Simulation summary

MnGeN2 (P63/mmc, No. 194) | DFT-PBEsol (remark: without LO-TO splitting) | maximum zone-center phonon frequency (no LO-TO splitting): 692 cm-1